## monoclinic ZnNb2Se4 [C2/m]
r2SCAN meta-GGA results
energy of formation: -0.88 eV/atom

## Na2RuNbO6 [P21/c]
HSE06 hybrid DFT results
calculated least direct gap: 1.46 eV

## Li3YSc2Se6 [C2/m]
r2SCAN meta-GGA results
calculated band gap: 1.67 eV

## tetragonal ScNi2P2 [I4/mmm]
r2SCAN meta-GGA results
permittivity at 633 nm (ε1): 2.6
permittivity at 633 nm (ε2): 17

## monoclinic Ni3Rh2Pt4 [C2/m]
r2SCAN meta-GGA results
electrons per atom (filled shells, Ni 3d): 8.7
band centre from the Fermi level (filled shells, Ni 3d): -2.11 eV
electrons per atom (filled shells, Rh 4d): 8.2
band centre from the Fermi level (filled shells, Rh 4d): -3.00 eV
electrons per atom (filled shells, Pt 5d): 8.9
band centre from the Fermi level (filled shells, Pt 5d): -3.72 eV

## orthorhombic SnGe2Te2Se [Cmc2_1]
r2SCAN+rVV10 results
field gradient Vzz (Sn): -11.5 ×10²¹ V/m²
field gradient's asymmetry (Sn): 0.90
field gradient Vzz (Ge): -5.31 ×10²¹ V/m²
field gradient's asymmetry (Ge): 0.53
quadrupole coupling size (Ge): 25.2 MHz
highest NQR line (Ge): 4.10 MHz

## cubic YZrRu4 [F-43m]
r2SCAN meta-GGA results
absorption of a small sphere in water (400 to 700 nm): 9.1 μm²/μm³
absorption of a small sphere in water (700 to 1350 nm): 2.3 μm²/μm³

## AgInHfTe3 [Cmcm]
HSE06 hybrid DFT results
calculated least direct gap: 0.47 eV
calculated band gap with spin-orbit coupling: 0.28 eV
calculated least direct gap with spin-orbit coupling: 0.37 eV

## triclinic KHg2MnCl8 [P-1]
r2SCAN+U+rVV10 results
electron mass (at 10° from [101]): 5.7 m_e
electron mass (at 21° from [110]): 9.5 m_e

## YF3 [P63cm]
r2SCAN meta-GGA results
distance to the next valence band: 0.11 eV

## triclinic Pd3CuAg [P-1]
r2SCAN meta-GGA results
plasma frequency: 3.49 eV
rms Fermi velocity: 2.72 ×10⁵ m/s
resistivity times mean free path: 14.6 ×10⁻¹⁶ Ω m²
lowest plasma frequency: 3.05 eV
highest plasma frequency: 3.89 eV
resistivity times mean free path along best axis: 13.5 ×10⁻¹⁶ Ω m²

## triclinic C11H19N3O3 [P1]
r2SCAN+rVV10 shifted to the HSE06 gap results
refractive index at 589 nm (at 33° from b): 1.58
refractive index at 589 nm (at 32° from a): 1.62
refractive index at 589 nm (at 54° from c): 1.68

## monoclinic KLiPbF4 [P2_1/m]
r2SCAN shifted to the HSE06 gap results
refractive index at long wavelengths: 1.59
electronic permittivity: 2.54
refractive index at 589 nm: 1.61
birefringence at long wavelengths: 0.027
birefringence at 589 nm: 0.028
Abbe number: 39

## monoclinic Cd2MnSe3 [Cc]
HSE06 hybrid DFT results
calculated least direct gap: 2.04 eV

## tetragonal CaNiP2 [I-4m2]
r2SCAN meta-GGA results
electrons per atom (filled shells, Ni 3d): 8.9
band centre from the Fermi level (filled shells, Ni 3d): -2.15 eV
electrons per atom (filled shells, P 3p): 4.0
band centre from the Fermi level (filled shells, P 3p): -3.52 eV

## MgCd2ZnTe4 [I-4]
r2SCAN shifted to the HSE06 gap + SOC results
calculated onset above band gap: 0.00 eV
onset of direct absorption at 10 per μm: 2.90 eV
direct absorption at 589 nm: 0.74 per μm
efficiency of an ideal solar cell 0.5 μm thick by direct absorption: 20.2 %

## monoclinic Ba3CaPt2O9 [C2/c]
r2SCAN meta-GGA results
nearest neighbours (Pt–O): 1.93 Å
nearest neighbours (Ca–O): 2.23 Å
nearest neighbours (Ba–O): 2.78 Å

## Am5Ta2O12 [C2/m]
r2SCAN meta-GGA results
magnetisation: 1.28 T
spin polarisation at Fermi level: 100 %

## tetragonal NdCo9Si4 [I4/mcm]
r2SCAN meta-GGA results
site moments without 4f moments (Nd): -0.06 μB
site moments without 4f moments (Si): -0.05 μB

## Hf2CS [R3m]
r2SCAN meta-GGA results
plasma frequency: 1.67 eV
rms Fermi velocity: 4.27 ×10⁵ m/s
resistivity times mean free path: 80.5 ×10⁻¹⁶ Ω m²
lowest plasma frequency: 1.31 eV
highest plasma frequency: 1.82 eV
resistivity times mean free path along best axis: 69.3 ×10⁻¹⁶ Ω m²

## monoclinic Zr4Pt2In5 [P2/m]
r2SCAN meta-GGA results
reflectance (450 nm): 52 %
reflectance (550 nm): 54 %
reflectance (633 nm): 56 %
reflectance (650 nm): 56 %

## Sc5Mg2Ir2In [P4/mbm]
r2SCAN meta-GGA results
unscreened plasma energy of free electrons: 2.98 eV
least unscreened plasma energy over polarisations: 2.64 eV
lowest plasmon: 12.85 eV
plasmonic quality −ε1/ε2 at 633 nm: 0.03
sunlight absorbed by an opaque piece: 43 %
daylight through a 10 nm film: 31 %

## cubic IrPTe [P2_13]
r2SCAN meta-GGA results
mean Bader charge (Ir): -0.23 e
mean Bader charge (P): -0.10 e
mean Bader charge (Te): 0.33 e

## monoclinic AgBiVO5 [C2/c]
r2SCAN meta-GGA results
mean Bader charge (Ag): 0.74 e
mean Bader charge (Bi): 2.35 e
mean Bader charge (V): 2.25 e
mean Bader charge (O): -1.07 e